Relaxed structures from a DFT study of Zn on Al's site at the P core of the 30° Shockley partial in AlP (F-43m)

They can include metastable forms and reference structures, such as a clean host or a free molecule. Learned potentials proposed many of the starting structures, and made any amorphous part.

The defect in the dipole's cell (Al287P288Zn, charge -1), relaxed in r2SCAN:
576
Lattice="20.7067 -18.9869 0.9243 19.6401 18.9869 -0.847 0 0 15.4947" pbc="T T T"
P 12.066 9.081 -0.363
Al 27.742 9.873 -0.306
P 16.601 5.923 -0.2
P 23.322 5.912 -0.172
Al 18.842 6.704 -0.169
Al 25.552 6.7 -0.227
P 18.816 9.073 -0.182
P 25.52 9.067 -0.23
Al 14.319 9.864 -0.247
Al 21.055 9.86 -0.178
P 14.347 12.24 -0.223
Al 23.288 13.02 -0.173
Al 23.39 3.543 -0.117
Al 16.665 3.555 -0.135
P 21.056 12.228 -0.143
Al 16.597 13.029 -0.149
P 16.662 15.401 -0.062
P 23.31 15.384 -0.099
Al 14.696 0.403 0.032
Al 21.279 0.385 0.026
Al 18.914 16.206 -0.041
P 12.543 -0.443 0.116
Al 25.948 -2.76 0.216
Al 12.546 -2.817 0.267
P 28.295 -6.705 0.369
Al 10.359 -6.08 0.442
P 10.394 -3.762 0.446
P 30.561 -3.472 0.36
Al 30.541 -5.868 0.458
P 8.1 -6.762 0.571
Al 5.882 -2.771 0.679
Al 32.833 -2.722 0.793
P 5.943 -0.422 0.82
Al 3.806 0.411 0.921
P 39.809 -0.406 1.028
Al 37.592 0.394 1.089
P 33.004 -0.367 1.178
P 4.1 2.775 1.167
Al 6.388 3.531 1.268
P 6.42 5.92 1.327
Al 33.315 3.613 1.415
P 33.352 5.976 1.454
Al 8.678 6.684 1.504
P 9.25 -0.584 1.594
P 11.027 2.713 1.614
P 31.087 2.919 1.569
P 13.216 5.918 1.648
Al 28.885 6.759 1.597
P 28.87 9.117 1.614
Al 10.941 9.899 1.553
Al 13.258 3.543 1.721
P 26.674 5.924 1.704
Al 15.462 6.705 1.725
P 15.45 9.078 1.701
Al 24.406 9.859 1.716
P 24.4 12.226 1.747
P 29.004 -0.42 1.848
P 17.797 2.76 1.824
P 24.512 2.756 1.825
Al 20.032 3.545 1.834
Al 26.734 3.551 1.758
P 19.967 5.915 1.775
Al 22.202 6.701 1.765
P 22.173 9.07 1.755
Al 17.695 9.865 1.753
P 17.711 12.237 1.788
Al 19.953 13.03 1.804
Al 24.647 0.387 1.934
P 20.007 15.401 1.888
Al 22.247 16.21 1.866
P 15.721 -0.398 2.026
P 22.423 -0.407 1.966
Al 11.339 0.369 1.962
Al 17.94 0.394 1.98
P 18.094 -16.217 2.128
Al 20.33 -15.421 2.093
P 20.327 -3.56 2.101
Al 15.845 -2.767 2.13
Al 22.562 -2.774 2.105
P 20.394 -13.045 2.168
Al 22.638 -12.26 2.178
Al 15.94 -12.238 2.224
P 15.942 -9.869 2.248
P 22.657 -9.884 2.203
Al 18.174 -9.086 2.204
Al 24.902 -9.097 2.245
P 18.151 -6.715 2.186
P 24.892 -6.723 2.216
Al 20.386 -5.93 2.17
P 13.63 -3.57 2.227
P 27.095 -3.558 2.19
Al 29.337 -2.733 2.228
Al 31.063 0.643 2.17
Al 13.671 -5.941 2.266
Al 27.138 -5.929 2.283
Al 9.22 -2.865 2.283
P 29.409 -9.909 2.381
Al 11.468 -9.108 2.375
P 11.453 -6.748 2.406
P 31.669 -6.696 2.425
Al 6.983 -5.96 2.517
Al 33.93 -5.937 2.628
P 6.996 -3.604 2.57
Zn 7.249 0.41 2.632
P 33.984 -3.564 2.713
Al 36.254 -2.781 2.806
P 2.756 -0.404 2.872
Al 0.549 0.4 2.925
P 36.466 -0.413 3.003
Al 34.246 0.364 3.102
P 7.553 2.727 3.173
P 34.392 2.756 3.317
Al 32.24 6.745 3.411
Al 9.793 3.468 3.477
Al 30.033 3.678 3.541
P 9.828 5.869 3.466
P 29.993 6.028 3.528
P 12.07 9.086 3.511
Al 12.064 6.697 3.563
Al 25.556 6.712 3.644
P 25.527 9.081 3.642
Al 14.319 9.871 3.627
Al 27.752 9.888 3.563
P 14.403 2.755 3.696
P 27.855 2.757 3.686
Al 16.651 3.542 3.743
P 16.595 5.913 3.675
P 23.327 5.917 3.699
Al 18.838 6.701 3.706
P 18.818 9.073 3.691
Al 21.058 9.864 3.696
P 14.34 12.248 3.653
P 21.069 12.236 3.73
Al 16.591 13.031 3.727
Al 23.305 13.035 3.698
Al 27.964 0.37 3.819
P 21.163 2.756 3.779
Al 23.389 3.547 3.754
P 16.646 15.403 3.819
P 23.363 15.407 3.774
Al 18.896 16.205 3.835
P 19.086 -0.404 3.909
P 25.74 -0.407 3.901
Al 14.527 0.393 3.928
Al 21.302 0.388 3.891
P 21.437 -16.211 4.023
Al 23.693 -15.425 4.033
Al 19.201 -2.772 4.03
P 12.272 -0.406 4.039
Al 16.976 -15.425 4.078
P 17.041 -13.046 4.147
P 23.756 -13.046 4.117
Al 19.275 -12.255 4.111
P 19.29 -9.879 4.138
Al 21.53 -9.093 4.136
P 21.512 -6.72 4.115
Al 17.031 -5.932 4.125
Al 23.755 -5.935 4.139
P 16.977 -3.563 4.061
P 23.699 -3.565 4.063
Al 12.481 -2.77 4.146
Al 25.939 -2.767 4.096
Al 26.008 -12.26 4.179
P 26.035 -9.878 4.195
Al 14.827 -9.091 4.196
P 14.805 -6.725 4.186
P 28.299 -6.698 4.243
P 30.574 -3.46 4.23
P 12.602 -9.886 4.281
Al 28.287 -9.088 4.295
Al 10.303 -5.909 4.323
Al 30.546 -5.861 4.33
P 10.249 -3.506 4.328
P 8.094 -6.736 4.44
Al 5.96 -2.754 4.556
P 6.216 -0.404 4.65
Al 32.868 -2.75 4.655
Al 3.987 0.384 4.777
Al 31.127 0.643 4.761
P 39.75 -0.406 4.91
Al 37.537 0.396 4.978
P 4.128 2.765 5.032
P 33.194 -0.428 5.071
Al 6.401 3.547 5.071
P 6.427 5.928 5.198
Al 33.338 3.619 5.28
P 33.361 5.981 5.33
Al 8.684 6.688 5.365
Al 10.942 9.902 5.424
P 10.98 2.689 5.505
P 31.129 2.9 5.455
P 13.204 5.901 5.525
Al 28.88 6.767 5.478
P 28.867 9.123 5.487
Al 13.236 3.52 5.604
Al 26.724 3.555 5.609
P 19.968 5.914 5.648
P 26.67 5.928 5.574
Al 15.454 6.695 5.598
Al 22.203 6.7 5.637
P 15.447 9.071 5.573
P 22.172 9.068 5.628
Al 17.693 9.861 5.625
Al 24.404 9.854 5.589
P 24.394 12.219 5.625
P 17.801 2.759 5.694
P 24.504 2.757 5.695
Al 20.036 3.545 5.706
P 17.713 12.234 5.658
Al 19.954 13.03 5.673
Al 22.248 16.215 5.72
P 15.735 -0.405 5.834
P 22.402 -0.41 5.849
P 29.183 -0.356 5.752
Al 17.951 0.393 5.821
Al 24.618 0.387 5.818
P 20.009 15.402 5.752
P 18.08 -16.215 6.002
Al 20.319 -15.418 5.965
P 20.39 -13.043 6.041
Al 22.633 -12.252 6.05
Al 20.385 -5.932 6.047
P 20.323 -3.562 5.982
Al 15.847 -2.773 5.985
Al 22.557 -2.776 5.982
Al 15.946 -12.235 6.098
P 15.944 -9.866 6.127
P 22.657 -9.876 6.076
Al 18.176 -9.085 6.08
Al 24.904 -9.09 6.121
P 18.15 -6.715 6.066
P 24.9 -6.713 6.09
Al 13.676 -5.948 6.122
P 13.632 -3.579 6.056
P 27.12 -3.537 6.061
Al 29.366 -2.697 6.101
Al 11.222 0.377 6.056
Al 11.468 -9.112 6.215
P 11.455 -6.752 6.207
Al 27.148 -5.914 6.157
P 29.411 -9.906 6.254
P 31.667 -6.694 6.299
Al 6.98 -5.986 6.402
Al 9.192 -2.887 6.396
Al 33.926 -5.934 6.511
P 6.975 -3.631 6.481
P 33.973 -3.562 6.611
Al 36.241 -2.774 6.69
P 2.766 -0.395 6.677
Al 7.091 0.404 6.699
Al 0.555 0.403 6.757
P 36.429 -0.404 6.916
Al 34.209 0.413 7.037
P 7.499 2.747 7.05
P 9.195 -0.579 7.082
P 34.397 2.785 7.203
P 9.809 5.868 7.34
Al 32.234 6.755 7.282
Al 9.791 3.473 7.367
Al 30.01 3.634 7.39
P 29.999 5.996 7.392
Al 12.056 6.693 7.436
P 12.066 9.082 7.384
Al 27.744 9.87 7.44
P 27.825 2.78 7.55
P 16.6 5.922 7.548
Al 25.552 6.699 7.52
P 25.52 9.068 7.517
Al 14.319 9.864 7.5
P 14.346 12.24 7.524
Al 27.986 0.415 7.636
P 14.428 2.758 7.565
Al 23.39 3.543 7.63
Al 16.664 3.554 7.612
P 23.322 5.912 7.575
Al 18.842 6.704 7.579
P 18.817 9.074 7.565
Al 21.055 9.861 7.569
P 21.057 12.231 7.604
Al 16.597 13.029 7.598
Al 23.29 13.021 7.573
P 23.31 15.39 7.648
P 25.766 -0.398 7.748
P 21.161 2.753 7.655
P 16.661 15.401 7.686
Al 18.912 16.207 7.706
P 19.051 -0.401 7.789
Al 14.687 0.401 7.781
Al 21.279 0.384 7.772
P 21.44 -16.21 7.888
Al 23.695 -15.42 7.887
P 16.959 -3.557 7.936
P 23.707 -3.56 7.935
Al 19.188 -2.769 7.905
P 12.525 -0.444 7.865
Al 16.983 -15.419 7.959
P 17.044 -13.042 8.023
P 23.755 -13.044 7.983
Al 19.278 -12.253 7.987
Al 26.008 -12.263 8.05
P 19.294 -9.878 8.013
Al 21.532 -9.091 8.011
P 21.517 -6.718 7.989
Al 17.021 -5.928 8
Al 23.758 -5.931 8.012
Al 12.551 -2.818 8.014
Al 25.948 -2.76 7.963
P 26.034 -9.882 8.069
Al 14.816 -9.086 8.07
P 14.79 -6.716 8.062
P 28.295 -6.703 8.118
P 30.561 -3.472 8.108
P 12.583 -9.863 8.154
Al 28.285 -9.092 8.168
Al 10.359 -6.077 8.191
Al 30.541 -5.867 8.205
P 10.393 -3.753 8.192
P 8.102 -6.764 8.316
Al 5.886 -2.791 8.428
Al 32.832 -2.722 8.54
P 5.933 -0.411 8.575
Al 3.776 0.423 8.672
P 39.806 -0.405 8.777
Al 37.589 0.394 8.837
P 33.003 -0.366 8.924
P 4.088 2.782 8.912
Al 6.367 3.547 8.976
P 6.419 5.923 9.078
Al 33.315 3.613 9.162
P 33.352 5.976 9.2
Al 8.68 6.683 9.248
P 31.087 2.919 9.316
Al 28.886 6.757 9.344
Al 10.941 9.897 9.3
P 9.25 -0.594 9.357
P 11.027 2.713 9.357
P 13.213 5.917 9.395
P 15.449 9.077 9.449
P 28.871 9.116 9.36
Al 13.265 3.544 9.468
Al 26.734 3.551 9.505
P 19.967 5.914 9.523
P 26.674 5.924 9.451
Al 15.461 6.704 9.472
Al 22.202 6.701 9.512
P 22.172 9.07 9.502
Al 17.694 9.864 9.501
Al 24.406 9.857 9.463
P 17.711 12.236 9.536
P 24.399 12.225 9.494
P 29.004 -0.42 9.595
P 17.796 2.759 9.571
P 24.512 2.756 9.572
Al 20.032 3.545 9.581
Al 19.952 13.029 9.552
P 20.004 15.401 9.636
Al 22.243 16.207 9.614
P 22.423 -0.407 9.712
Al 11.355 0.382 9.724
Al 17.94 0.393 9.725
Al 24.647 0.387 9.681
Al 20.328 -15.419 9.839
P 20.327 -3.561 9.848
P 15.719 -0.399 9.771
P 18.093 -16.216 9.876
P 20.392 -13.045 9.916
Al 22.635 -12.258 9.925
P 18.151 -6.716 9.933
Al 20.386 -5.931 9.917
P 27.095 -3.558 9.938
Al 15.848 -2.769 9.876
Al 22.562 -2.774 9.852
Al 31.063 0.643 9.917
Al 15.94 -12.238 9.971
P 15.942 -9.87 9.994
P 22.655 -9.882 9.951
Al 18.174 -9.086 9.951
Al 24.9 -9.095 9.995
P 24.892 -6.721 9.964
Al 13.674 -5.944 10.012
Al 27.137 -5.928 10.032
P 13.633 -3.572 9.972
Al 9.224 -2.898 10.046
Al 29.336 -2.733 9.975
P 29.408 -9.911 10.13
Al 11.47 -9.111 10.121
P 11.455 -6.75 10.15
P 31.668 -6.698 10.172
Al 6.985 -5.978 10.264
P 6.999 -3.616 10.316
Al 33.929 -5.938 10.376
Al 7.24 0.392 10.38
P 33.982 -3.565 10.46
Al 36.252 -2.782 10.553
P 2.749 -0.405 10.623
Al 0.539 0.401 10.675
P 36.462 -0.414 10.75
Al 34.243 0.364 10.849
P 7.542 2.716 10.902
P 34.391 2.756 11.065
Al 9.823 3.456 11.234
P 9.818 5.854 11.213
Al 32.24 6.743 11.157
Al 30.033 3.677 11.289
P 29.993 6.027 11.276
Al 12.061 6.689 11.312
P 12.066 9.078 11.259
Al 27.753 9.883 11.31
P 14.405 2.753 11.444
P 27.854 2.757 11.433
P 16.594 5.913 11.423
P 23.327 5.917 11.446
Al 25.556 6.711 11.391
P 18.818 9.072 11.439
P 25.527 9.079 11.39
Al 14.316 9.867 11.375
Al 21.058 9.863 11.444
P 14.338 12.245 11.4
Al 23.305 13.031 11.448
P 21.164 2.756 11.526
Al 16.653 3.542 11.491
Al 23.39 3.547 11.501
Al 18.838 6.7 11.454
P 21.069 12.236 11.477
Al 16.589 13.029 11.475
P 23.36 15.407 11.521
P 25.74 -0.407 11.648
Al 21.303 0.388 11.638
Al 27.964 0.37 11.566
P 16.643 15.401 11.566
Al 18.893 16.204 11.584
P 19.087 -0.405 11.654
Al 14.535 0.391 11.676
P 21.433 -16.211 11.771
Al 16.975 -15.425 11.826
Al 23.685 -15.419 11.783
P 16.978 -3.564 11.809
P 23.698 -3.565 11.811
Al 19.202 -2.772 11.777
Al 25.939 -2.767 11.844
P 12.28 -0.41 11.788
P 17.04 -13.046 11.894
P 23.752 -13.044 11.865
Al 19.274 -12.254 11.859
Al 26.004 -12.261 11.931
P 19.289 -9.879 11.886
P 26.034 -9.88 11.943
Al 14.827 -9.093 11.943
Al 21.528 -9.093 11.884
P 14.806 -6.726 11.933
P 21.511 -6.719 11.863
Al 17.032 -5.933 11.872
Al 23.754 -5.935 11.888
Al 12.489 -2.776 11.894
P 12.603 -9.888 12.027
Al 28.286 -9.09 12.044
P 28.298 -6.7 11.991
P 30.573 -3.462 11.977
Al 10.307 -5.92 12.072
Al 30.545 -5.863 12.077
P 10.258 -3.517 12.081
P 8.096 -6.741 12.188
Al 5.963 -2.789 12.302
Al 32.867 -2.751 12.403
P 6.232 -0.416 12.394
Al 3.967 0.388 12.526
Al 31.126 0.643 12.509
P 39.743 -0.407 12.658
Al 37.531 0.396 12.725
P 33.193 -0.428 12.819
P 4.122 2.761 12.779
Al 6.389 3.532 12.847
P 6.428 5.914 12.94
Al 33.338 3.619 13.028
P 33.36 5.981 13.078
Al 8.684 6.681 13.119
P 31.129 2.9 13.203
Al 28.88 6.766 13.226
P 28.867 9.122 13.236
Al 10.941 9.898 13.173
P 10.984 2.682 13.259
P 13.202 5.898 13.274
P 26.67 5.927 13.321
Al 15.453 6.694 13.346
P 15.445 9.07 13.32
Al 24.404 9.853 13.337
P 17.803 2.759 13.441
P 24.504 2.757 13.442
Al 13.24 3.518 13.354
Al 26.724 3.554 13.357
P 19.969 5.914 13.395
Al 22.204 6.699 13.384
P 22.172 9.068 13.376
Al 17.692 9.86 13.373
P 17.711 12.232 13.405
P 24.394 12.218 13.373
Al 19.953 13.028 13.421
P 29.182 -0.357 13.5
Al 20.037 3.545 13.454
P 20.008 15.4 13.498
Al 22.247 16.212 13.474
P 15.743 -0.406 13.58
P 22.402 -0.41 13.596
Al 17.956 0.393 13.567
Al 24.618 0.387 13.566
Al 20.317 -15.418 13.716
P 20.323 -3.562 13.729
Al 15.848 -2.774 13.733
Al 22.557 -2.776 13.73
P 18.078 -16.215 13.75
P 20.388 -13.043 13.789
Al 22.631 -12.252 13.801
Al 15.945 -12.235 13.846
P 22.656 -9.876 13.824
Al 18.175 -9.085 13.829
P 18.149 -6.715 13.814
P 24.9 -6.714 13.837
Al 20.384 -5.931 13.795
P 13.634 -3.581 13.806
P 27.119 -3.538 13.809
Al 29.366 -2.698 13.848
Al 11.229 0.365 13.81
P 15.943 -9.866 13.875
Al 24.903 -9.09 13.869
Al 13.677 -5.949 13.869
Al 27.147 -5.915 13.904
P 29.41 -9.913 14.001
Al 11.469 -9.116 13.962
P 11.458 -6.758 13.955
P 31.666 -6.697 14.046
Al 6.981 -5.988 14.15
Al 9.198 -2.891 14.147
P 6.978 -3.635 14.23
Al 33.925 -5.936 14.259
P 33.972 -3.563 14.358
Al 36.241 -2.775 14.438
P 2.765 -0.398 14.423
Al 0.554 0.402 14.5
Al 7.114 0.4 14.486
P 36.427 -0.405 14.664
P 9.218 -0.591 14.824
Al 34.208 0.413 14.785
P 7.503 2.745 14.804
P 34.396 2.785 14.951
Al 32.234 6.755 15.03
Al 9.794 3.469 15.126
Al 30.009 3.634 15.139
P 9.81 5.865 15.091
P 29.999 5.997 15.14
Al 12.056 6.692 15.186
P 14.431 2.759 15.314
P 27.824 2.78 15.297
Al 27.986 0.415 15.384
P 21.161 2.753 15.403
P 19.052 -0.401 15.537
P 25.766 -0.398 15.495
P 21.441 -16.211 15.635
Al 16.983 -15.419 15.708
Al 23.698 -15.425 15.651
P 23.756 -13.047 15.729
Al 19.277 -12.253 15.736
P 21.517 -6.718 15.736
Al 17.02 -5.928 15.748
P 16.959 -3.557 15.685
P 23.707 -3.56 15.682
Al 19.188 -2.769 15.653
P 17.044 -13.042 15.771
Al 26.01 -12.271 15.8
P 19.294 -9.878 15.76
P 26.035 -9.887 15.813
Al 14.816 -9.086 15.819
Al 21.532 -9.091 15.759
P 14.789 -6.716 15.811
Al 23.758 -5.931 15.76
P 12.583 -9.863 15.903
Al 28.285 -9.094 15.916
